Simulation summary

DFT-PBE gives In2GaAlSe6 (indium gallium aluminum selenide) (#146) (remark: doubtful) a DOS near EF (about ±0.2 eV) of 0.013 states/eV per atom.

DFT-r2SCAN gives the Ir-Rh-Co-Al compound Ir2RhCoAl4 (#123) a DOS near EF (about ±0.2 eV) of 0.180 states/eV per atom, a spin polarization around the Fermi energy of 34.35 % and a highest spin magnetic moment among all atomic sites of 0.941 μB.

DFT-PBEsol gives TiWSi4 (titanium tungsten silicide) (#38) (-1% uniaxial strain along [100]) a DOS near EF (about ±0.2 eV) of 0.567 states/eV per atom, a ΔE vs. the undeformed cell of 0.721 meV atom⁻¹ and a σ_uniaxial (tensile > 0) of -1.352 GPa.

DFT-r2SCAN gives a free-standing 2D crystal of NbSSe a DOS near EF (about ±0.2 eV) of 0.880 states/eV per atom.